Calculated properties

| compound | space group | system | method | D(E) averaged from about 0.4 eV below to about 0.4 eV above E_F [states/eV per atom] |
|---|---|---|---|---|
| GeSi6C | R3m | - | PBEsol | 0.077 |
| Ru2PtAl3 intermetallic | Cmmm | neutral interstitial N atom, 24-atom host supercell | r²SCAN | 0.146 |